Calculations on a neutral Be vacancy (4-fold site) in BaBe3O4 (space group P-62c) (64-atom cell) with RPBE yield a total spin moment per cell of 2 μ_B and a maximum atom-resolved spin moment of 0.359 μ_B.
Calculations on a neutral Ge vacancy (VGe) in alpha-quartz GeO₂ (27-atom cell) with PBEsol yield a total spin moment per cell of 4 μ_B and a maximum atom-resolved spin moment of 0.837 μ_B.
With PBE, we obtain for Ca replacing Lu (CaLu) in fergusonite LuTaO₄ (space group C2/c) (1 in 4) (remark: doubtful) a total spin moment per cell of 0.873 μ_B and a maximum atom-resolved spin moment of 0.074 μ_B.
With PBEsol, we obtain for Bi replacing Hf (BiHf) in Sr₂HfTiO₆ (space group I4/m) (1 in 4) (remark: doubtful) a total spin moment per cell of 0.107 μ_B and a maximum atom-resolved spin moment of 0.013 μ_B.
Calculations on a neutral Na vacancy in antifluorite Na2S (space group Fm-3m) (48-atom cell) with PBE+D3(BJ) (remark: doubtful: the moment doesn't fit the electron count, so bands are partly filled on this k-mesh) yield a total spin moment per cell of 0.840 μ_B and a maximum atom-resolved spin moment of 0.064 μ_B.
With r2SCAN, we obtain for a neutral In vacancy (VIn) in AlIn₂GaO₆ (space group P-6m2) (40-atom cell) a total spin moment per cell of 3 μ_B and a maximum atom-resolved spin moment of 0.368 μ_B.
Calculations on a neutral N vacancy (VN) (site 8 of 8) in Si₅GeN₈ (space group Pm) (28-atom cell) with PBE (remark: doubtful) yield a total spin moment per cell of 0.499 μ_B and a maximum atom-resolved spin moment of 0.107 μ_B.
Calculations on a neutral N vacancy (site 5 of 6) in GaAl2N3 (space group P3m1) (48-atom cell) with r2SCAN (remark: doubtful) yield a total spin moment per cell of 0.188 μ_B and a maximum atom-resolved spin moment of 0.006 μ_B.
Calculations on Se substituting for As in a sheet of Zn2AsBr (1 in 9) with PBE (remark: doubtful: the moment doesn't fit the electron count, so bands are partly filled on this k-mesh) yield a total spin moment per cell of 0.500 μ_B and a maximum atom-resolved spin moment of 0.087 μ_B.
With PBE, we obtain for a neutral Co-on-Zn antisite in Co3ZnSi5 (space group P3m1) (36-atom cell) (remark: doubtful) a total spin moment per cell of 0.810 μ_B.
With HSE03, we obtain for a neutral As vacancy (VAs) (site 2 of 3) in In₅P₂As₃ (space group Cm) (30-atom cell) (remark: doubtful) a total spin moment per cell of 0.971 μ_B.
With PBE+U, we obtain for neutral antisite Si on the Mn sublattice (SiMn) in Li₂MnSiO₄ (space group Fmm2) (32-atom cell) a total spin moment per cell of 5 μ_B and a maximum atom-resolved spin moment of 4.684 μ_B.
With rVV10, we obtain for a neutral Mo-on-Se antisite (site 3 of 7) in W3MoSe7Te (space group Cm) (24-atom cell) a total spin moment per cell of 2 μ_B and a maximum atom-resolved spin moment of 1.340 μ_B.
Calculations on neutral antisite B on the As sublattice (BAs) in cristobalite-type BAsO₄ (30-atom cell) with PBEsol yield a total spin moment per cell of 2 μ_B and a maximum atom-resolved spin moment of 0.315 μ_B.
Calculations on GeSn₃PO₇ (space group Pmm2) (far pair) with SCAN yield a total spin moment per cell of 2 μ_B and a maximum atom-resolved spin moment of 0.406 μ_B.
With LDA, we obtain for Cl replacing O (ClO) in tetragonal BaO₂ (space group I4/mmm) (25% Cl) a total spin moment per cell of 1 μ_B and a maximum atom-resolved spin moment of 0.417 μ_B.